Computed values

crystal & symmetry & case & theory & result \\
\hline
Ti2Ge5C7 & R3m & +1.2% biaxial strain in the (0001) plane & r²SCAN & lattice constant a 3.299 Å; c lattice constant 55.87 Å; ρ_calc 5.136 g cm⁻³; mean nearest-neighbour distance 1.996 Å; distance from carbon to the closest atom in its first coordination shell 1.963 Å; longest C bond length in the first coordination shell 2.064 Å \\
Mg3Zn2O5 & C2/m & +0.75% biaxial strain in the (010) plane & HSE06 & lattice constant a 10.00 Å; length of lattice vector b 2.981 Å; c lattice constant 7.380 Å; ρ_calc 4.920 g cm⁻³; mean nearest-neighbour distance 2.114 Å; distance from magnesium to the closest atom in its first coordination shell 2.106 Å \\